Computed values

* Mo3Ta2Ti (P4/mmm, No. 123): PET-OMat-S (machine-learned potential) V/N 17 Å^3/atom
* Pd4AuCu (P4/mmm), (101) surface, 10.7 Å film: MGGAC DOS within ~0.2 eV of EF 1.123 states/eV per atom
* Pt7Cu (Fm-3m), Mg substituting for Pt (next to 2 Cu and 10 Pt), 1 in 28: GGA-PBEsol DOS within ~0.4 eV of EF 1.099 states/eV per atom
* AuAgIn4 (P4/mmm): PET-MAD-S 1.6 (machine-learned potential) min. optical phonon freq. at Γ (imag. as negative) 37.16 cm^-1
* AlCo2Fe (Fm-3m, No. 225), Pt-for-Fe substitution, 1 out of 8: HSE DOS within ~0.4 eV of EF 0.354 states/eV per atom, spin polarisation of the electronic states near the Fermi level -24.37 %, total spin moment per cell 42.55 Bohr magnetons, maximum local spin moment 3.233 Bohr magnetons
* HfZrPd4In2 (P-6m2), (11-20) surface, 11.2 Å film: SOGGA workfunction 4.4 eV
* In3P2Sb (Cmc21, No. 36): HSE computed band gap 0.6 eV
* AlGa3O16Sb4 (C2, No. 5): SevenNet-l3i5 (machine-learned potential) VRH shear modulus G 92.42 GPa, polycrystalline Young's modulus (Hill) 236.6 GPa, max. Γ phonon freq. (computed cell) 736.9 cm^-1, formation energy referenced to the Pnc2 phases of GaSbO4 and AlSbO4 0.585 meV atom⁻¹, νH 0.280, longitudinal wave speed cL in a polycrystal 6.968 km/s
* Sc5SnTe5 (C2/m, No. 12): HSE computed band gap 0.0 eV
* AuGa2Sc4Zn (R-3m, No. 166), Cd-for-Zn substitution, 1 out of 4: GGA-PBEsol DOS within ~0.4 eV of EF 0.734 states/eV per atom
* Ga4Ir2RuSr (R-3m, No. 166), Au-for-Ru substitution, 1 out of 4: GGA-PBEsol ΔE_sub 0.7 eV
* FeGa2Ir3 (P4/mmm, No. 123), (101) face, thickness t = 11.4 Å: HSE DOS within ~0.2 eV of EF 0.250 states/eV per atom, spin polarisation of the electronic states near the Fermi level -8.20 %, maximum local spin moment 3.680 Bohr magnetons